DFT results

1. BaHCl(001) covered by NbAs(001): r2SCAN+rVV10 shortest distance across the interface 3.29 Å, potential step due to the interface dipole -0.04 eV
2. HfCoNi₂ (P4/mmm, No. 123): r2SCAN + SOC magnetocrystalline anisotropy constant -0.073 MJ/m³, magnetocrystalline anisotropy energy -0.023 meV per magnetic atom
3. Na4Au2BiAs (Amm2), 197Au Mössbauer spectrum: r2SCAN quadrupole splitting (QS) at the Au site -4.43 mm/s, principal component of the electric field gradient at the gold site -39.5 ×10²¹ V/m², Au-site field-gradient asymmetry parameter 0.59
4. K₃MnCrO₈ (R3m, No. 160), K-site Pr (Pr_K), 3a site (0, 0, 0), in equilibrium with the host's decomposition products: r2SCAN with HSE06 band edges (remark: further charges may be stable) formation energy ΔE_f with the Fermi level at the center of the bandgap -0.87 eV